DFT results

According to one-shot HSE06 on r2SCAN+rVV10 orbitals and geometries, a free-standing (101) film of 8 cation layers cut from polar orthorhombic (Pca21) HfO2 (polar axis c, with 1 × (O replaced by 2 Cl) on each face per 36 Å² cell) (remark: not checked against measurements; the bare film is only metastable; it may have no barrier to the lower form; only metastable) has an ionization potential change ΔI compared with the bare slab (bulk valence band top to vacuum level, both faces averaged) of 2.06 eV.
According to r2SCAN+rVV10, the reaction O-H* + InMe3 → O-InMe2* + CH4 (first ligand exchange) on trimethylsilylated α-cristobalite SiO$_2$(101), with 2.4 OSiMe3 and 2.4 OH per nm² (periodic cell with a 1.63 nm² cross section) (remark: not checked against measurements) has an energy change on reactant adsorption (adsorbed minus separated) of -0.72 eV, a ΔE$_{rxn}$ (separated reactants → separated products) of -1.20 eV, a net energy change from isolated reactants to isolated products at the most favorable site examined of -1.57 eV, a pre-desorption reaction energy E$_{rxn}$ (vs. separated reactants) of -1.44 eV and a ΔE$_{des}$ (gaseous product) of 0.24 eV.
According to r2SCAN, an O atom (bonded to 1 Ga and 3 Zn; 3.44 Å from the defect) at interstitial H (charge +1; as a hydroxyl; nearest metals Zn at 2.3 Å, Zn at 2.4 Å, Zn at 2.8 Å, Zn at 2.9 Å and In at 2.9 Å) in amorphous oxide with a metal composition of In:Ga:Zn = 1:3:6 (remark: not checked against measurements; a learned potential made the glass; without the cell's charged background, about 0.2 eV higher per unit of positive charge; with the core hole its sign may differ) has an initial-state chemical shift of the O 1s binding energy from its mean in the defect-free film of 0.87 eV and a defect-induced initial-state shift in the O 1s binding energy of the same atom of 0.41 eV.